Computed values

crystal	symmetry	system	method	remark	result
gaseous TaCl3(NEtMe)⁻	-	singlet, anion of: trichloro(ethylmethylamido)tantalum	r2SCAN-D4//ωB97X-D3(BJ)	a ground state's spin is unsure	triplet energy relative to the singlet (without ZPE) 0.08 eV
freestanding (010)-oriented monoclinic HfO2 (P21/c) thin film with a thickness of 8 cation layers	-	bare	r2SCAN+rVV10	not checked against measurements	in-plane polar displacement of cations relative to anions at the film centre (magnitude) 0.032 Å; magnitude of the cation off-centring relative to the anions, perpendicular to the surface, at the centre of the film 0.000 Å
elemental silicon	Fd-3m, #227	ordered substitutional alloy with Be occupying 1/16 of the Si sites, neutral Si15Be cell of symmetry F-43m, in tension along [111], other stresses relaxed	r²SCAN	-	σ_true (tension, ε = 15%) 19.1 GPa; σ_true (tension, ε = 17.5%) 21.0 GPa; σ_true (tension, ε = 20%) 21.9 GPa; σ_true (tension, ε = 22.5%) 21.7 GPa; σ_true (tension, ε = 25%) 21.1 GPa
α-cristobalite SiO2(101) with a single-silanol density of 4.9 nm⁻²	-	band of the O-H stretch of OH bonded to Si (3 modes per cell) at the reacting site before the step O-H* + Hf(OMe)4 → O-Hf(OMe)3* + MeOH, 1.6 nm² cell	rev-vdW-DF2	not checked against measurements	absolute IR intensity A per cell (E-field perpendicular to the surface) 7.7 km/mol
InGaZnO4 with an amorphous structure	-	O atom (bonded to 2 In and 1 Ga; 3.96 Å from the defect) at an O vacancy holding one H (charge +1; as H on metal; the missing O was bonded to 1 In, 1 Ga and 2 Zn; nearest metals Zn at 2.1 Å, Ga at 2.1 Å, In at 2.1 Å, Zn at 2.3 Å and Zn at 3.3 Å)	HSE06 on r2SCAN geometries	such values missed their lab check; a learned potential made the glass	electric quadrupole coupling constant C_Q of the O-17 nucleus 4.01 MHz
the reaction cyclo[C(C(CH)(CH3))CCHC(CH3)(O)CHCH]* → cyclo[C(C(C)(CH3))CCHC(CH3)(O)CHCH]* + H* on Ru(10-11)	-	-	RPBE//rev-vdW-DF2	-	activation energy from the adsorbed reactant 0.63 eV
o-ZrO2 (Pca2₁, polar)	-	(001) film at +2% biaxial strain	r2SCAN+rVV10	-	cell volume per cation 34.86 Å³; mean displacement of the anions along the polar axis from the cubic fluorite positions 0.263 Å; average in-plane stress (positive = tensile, negative = compressive) 8.0 GPa
gas-phase reaction Co(iPr-amd)2 → Co(iPr-amd)(CH3) + CH3CH(CH3)NCNCH(CH3)CH3	-	iPr-amd: N,N'-diisopropylacetamidinate	transition-state theory on r2SCAN-D4//PBE0-D3(BJ) with Lindemann falloff	the same calculation in ωB97M-V missed its lab check on main-group rates; the saddle lies below the separated products; a bond opens before this saddle, over an unknown barrier	lg(k_upper / s⁻¹) at 300 °C, 100 Pa of N2 -5.9
GaN(10-10) with NH2 on every surface Ga and H on every surface N, one per atom	-	reaction N-GaMe2* + H → N-GaMe* + CH4 (ligand's removal by a hydrogen atom; following N-H* + GaMe3 → N-GaMe2* + CH4; the grafted Ga is bonded to one N and one NH2 of the surface), 0.99 nm² cell	r2SCAN+rVV10	the saddle covers only part of the step; the saddle may be that of another motion	QTAIM (Bader) charge of the reacting Ga atom at the transition state 1.33 e; QTAIM (Bader) charge of the reacting C atom at the transition state -0.38 e; QTAIM (Bader) charge of the reacting H atom at the transition state -0.29 e
amorphous SiOCN with 11% H (modelled as Si40O40N18C10H14)	-	reaction Si-O + H2 → Si-H + H-O of one molecule with one Si-O bond, at one 1.66 Å bond picked for a low product, with the attacked Si bonded to 2 O, 1 N and 1 C, and the leaving O to 2 Si at an angle of 172° to the bond, with the molecule beside it, before it reacts	r2SCAN+rVV10	the glass is a bond-switching model	net Bader charge of the silicon atom under attack 3.08 e; partial charge (Bader) on the leaving O -1.64 e; partial charge (Bader) on the attacking H of the molecule 0.01 e; QTAIM charge of the transferred H atom -0.01 e